Simulation summary

| Crystal | Case | Functional | Remark | Result |
|---|---|---|---|---|
| indium gallium oxide (amorphous, 2 In per 1 Ga) | In atom (bonded to 5 O and 1 H; to 5 O without the defect; 1.80 Å from the defect) at interstitial H (charge -1; as H on metal; nearest metals In at 1.8 Å, In at 1.8 Å, Ga at 3.0 Å, Ga at 3.1 Å and In at 3.3 Å) | r2SCAN | such values missed their lab check, which had only other elements; a learned potential made the glass; usually not the lowest form at this charge | quadrupole coupling C_Q of ¹¹⁵In 221 MHz; field-gradient asymmetry η 0.87 |
| indium gallium oxide (amorphous, 1 In per 1 Ga) | In atom (bonded to 6 O; 2.94 Å from the defect) at an O vacancy holding two H (charge +2; as one H on metal and a hydroxyl; the missing O was bonded to 3 Ga; nearest metals Ga at 1.9 Å, Ga at 2.0 Å, Ga at 2.4 Å, In at 3.3 Å and Ga at 3.3 Å) | LAK on r²SCAN geometries | such values missed their lab check, which had only other elements; a learned potential made the glass; the sign means little, as η is near 1 | quadrupole coupling C_Q of ¹¹⁵In 68 MHz |
| non-crystalline In–Ga–Zn oxide with [In]:[Ga]:[Zn] = 3:2:1 | In atom (bonded to 6 O; 3.77 Å from the defect) at an O vacancy (charge +2; the missing O was bonded to 1 In, 1 Ga and 1 Zn; nearest metals Ga at 2.1 Å, Zn at 2.1 Å, In at 2.2 Å, Ga at 3.1 Å and Ga at 3.3 Å) | LAK on r²SCAN geometries | such values missed their lab check, which had only other elements; a learned potential made the glass; the sign means little, as η is near 1 | quadrupole coupling C_Q of ¹¹⁵In 275 MHz |
| In₂O₃ in the amorphous phase | In atom (neighbours O at 1.99, 2.08, 2.11, 2.23 and 2.36 Å; nearest metal In at 3.24 Å; 2.27 Å from the defect) at an O vacancy (charge +2; the missing O was bonded to 3 In; nearest metals In at 2.3 Å, In at 2.3 Å, In at 2.6 Å, In at 3.0 Å and In at 3.5 Å) | HSE06 on r²SCAN geometries | such values missed their lab check, which had only other elements; a learned potential made the glass; includes a lasting rearrangement of the glass | quadrupole coupling C_Q of ¹¹⁵In -405 MHz; field-gradient asymmetry η 0.57 |
| non-crystalline In–Ga–Zn oxide with [In]:[Ga]:[Zn] = 3:1:1 | In atom (bonded to 6 O; 3.85 Å from the defect) at an O vacancy (charge 0; the missing O was bonded to 2 In and 2 Zn; nearest metals Zn at 1.4 Å, Zn at 1.5 Å, In at 2.4 Å, In at 2.6 Å and Zn at 3.6 Å) | LAK on r²SCAN geometries | such values missed their lab check, which had only other elements; a learned potential made the glass | quadrupole coupling C_Q of ¹¹⁵In 147 MHz |
| non-crystalline In–Ga–Zn oxide with [In]:[Ga]:[Zn] = 1:2:1 | In atom (bonded to 6 O; to 7 O without the defect; 2.39 Å from the defect) at an O vacancy (charge +2; the missing O was bonded to 1 In and 2 Ga; nearest metals In at 2.4 Å, Ga at 2.4 Å, Zn at 2.7 Å, Zn at 2.8 Å and Zn at 3.0 Å) | r2SCAN | such values missed their lab check, which had only other elements; a learned potential made the glass | quadrupole coupling C_Q of ¹¹⁵In -188 MHz; field-gradient asymmetry η 0.56 |
| amorphous In-Ga oxide (In:Ga = 1:2) | In atom (bonded to 6 O; to 5 O without the defect; 2.83 Å from the defect) at interstitial H (charge -1; as a hydroxyl; nearest metals Ga at 2.5 Å, Ga at 2.6 Å, In at 2.6 Å, Ga at 2.8 Å and In at 2.8 Å) | HSE06 on r²SCAN geometries | such values missed their lab check, which had only other elements; a learned potential made the glass; metals trap two of the electrons, and in HSE06 such forms are almost never as stable as charge +1; includes a lasting rearrangement of the glass | quadrupole coupling C_Q of ¹¹⁵In 312 MHz |
| non-crystalline In–Ga–Zn oxide with [In]:[Ga]:[Zn] = 10:1:1 | In atom (bonded to 5 O; 3.09 Å from the defect) at interstitial H (charge -1; as H on metal; nearest metals In at 1.9 Å, In at 2.2 Å, Ga at 2.9 Å, Zn at 2.9 Å and In at 3.1 Å) | LAK on r²SCAN geometries | such values missed their lab check, which had only other elements; a learned potential made the glass; usually not the lowest form at this charge | quadrupole coupling C_Q of ¹¹⁵In 229 MHz |
| non-crystalline In–Ga–Zn oxide with [In]:[Ga]:[Zn] = 4:1:1 | In atom (bonded to 6 O; 2.68 Å from the defect) at interstitial H (charge -1; as a hydroxyl; nearest metals Ga at 2.5 Å, Ga at 2.5 Å, In at 2.6 Å, In at 2.7 Å and In at 2.8 Å) | LAK on r²SCAN geometries | such values missed their lab check, which had only other elements; a learned potential made the glass; the structure isn't a minimum in HSE06; metals trap two of the electrons, and in HSE06 such forms are almost never as stable as charge +1 | quadrupole coupling C_Q of ¹¹⁵In -245 MHz |
| indium zinc oxide (amorphous, 2 In per 1 Zn) | In atom (bonded to 6 O; 4.00 Å from the defect) at an O vacancy (charge +2; the missing O was bonded to 3 In and 1 Zn; nearest metals Zn at 2.0 Å, In at 2.4 Å, In at 2.5 Å, In at 2.6 Å and In at 3.3 Å) | HSE06 on r²SCAN geometries | such values missed their lab check, which had only other elements; a learned potential made the glass; the sign means little, as η is near 1 | quadrupole coupling C_Q of ¹¹⁵In -266 MHz |
| amorphous In-Ga oxide (In:Ga = 3:1) | In atom (bonded to 5 O and 1 H; to 5 O without the defect; 1.81 Å from the defect) at an O vacancy holding two H (charge 0; as two H on metals; the missing O was bonded to 3 In and 1 Ga; nearest metals Ga at 2.1 Å, In at 2.2 Å, In at 2.2 Å, In at 2.3 Å and In at 3.6 Å) | r2SCAN | such values missed their lab check, which had only other elements; a learned potential made the glass | quadrupole coupling C_Q of ¹¹⁵In 276 MHz; field-gradient asymmetry η 0.80 |
| non-crystalline In–Ga–Zn oxide with [In]:[Ga]:[Zn] = 2:3:1 | In atom (neighbours O at 2.16, 2.20, 2.21, 2.22 and 2.49 Å; H at 1.81 Å; nearest metal Ga at 3.02 Å; 1.81 Å from the defect) at an O vacancy with one H 2.1 Å away (charge -1; as H on metal; the missing O was bonded to 1 In and 2 Ga; the metals nearest to the vacant site are Ga at 1.6 Å, Ga at 1.6 Å, In at 2.3 Å, Ga at 3.5 Å and Ga at 3.8 Å) | HSE06 on r²SCAN geometries | such values missed their lab check, which had only other elements; a learned potential made the glass; metals trap two of the electrons, and in HSE06 such forms are almost never as stable as charge +1 | quadrupole coupling C_Q of ¹¹⁵In -321 MHz; field-gradient asymmetry η 0.28 |
| indium zinc oxide (amorphous, 1 In per 2 Zn) | In atom (bonded to 5 O; 3.73 Å from the defect) at an O vacancy (charge +2; the missing O was bonded to 2 In and 2 Zn; nearest metals Zn at 2.1 Å, Zn at 2.3 Å, In at 2.4 Å, In at 2.4 Å and Zn at 2.8 Å) | r2SCAN | such values missed their lab check, which had only other elements; a learned potential made the glass; includes a lasting rearrangement of the glass | quadrupole coupling C_Q of ¹¹⁵In -150 MHz; field-gradient asymmetry η 0.58 |
| amorphous In-Zn oxide (In:Zn = 1:1) | In atom (bonded to 5 O; 3.68 Å from the defect) at an O vacancy holding two H (charge 0; as two H on metals; the missing O was bonded to 2 In and 2 Zn; nearest metals Zn at 2.0 Å, In at 2.1 Å, Zn at 2.5 Å, In at 2.7 Å and In at 3.4 Å) | LAK on r²SCAN geometries | such values missed their lab check, which had only other elements; a learned potential made the glass; the structure isn't a minimum in HSE06 | quadrupole coupling C_Q of ¹¹⁵In 126 MHz |
| amorphous In-Zn oxide (In:Zn = 5:1) | In atom (bonded to 6 O at 2.11 to 2.28 Å), defect-free, quenched sample 6 | r²SCAN with semicore states | such values missed their lab check, which had only other elements; a learned potential made the glass | quadrupole coupling C_Q of ¹¹⁵In 206 MHz |